First-principles data

Within PBEsol, a (001) slab of scheelite-type RbO4I (12.9-Å-thick slab) is found to have a γ_surf of 0.14 J/m². A (100) slab of Ca2SnO4 [Pbam, #55] (5.7-Å-thick slab) was studied in HSE06, where its electron affinity equals 3.39 eV. Sn substituting for P in Cu3P [P63cm] (1 in 6) was studied in HSE06, where its near-Fermi-level density of states (DOS, window half-width ≈ 0.4 eV) equals 0.124 states/eV per atom. A (101) slab of Y2ScCu3 [P4/mmm, #123] (15.9-Å-thick slab) was studied in SOGGA, where its near-Fermi-level density of states (DOS, window half-width ≈ 0.2 eV) equals 0.765 states/eV per atom.